Simulation summary

PET-OMat-S (machine-learned potential) run on PtNiSn2 (P-3m1) finished: ΔHf = -0.4 eV atom⁻¹
DFT (PBE) run on LaLuS₃ (P2₁/m, No. 11) finished: ΔHf = -2.0 eV atom⁻¹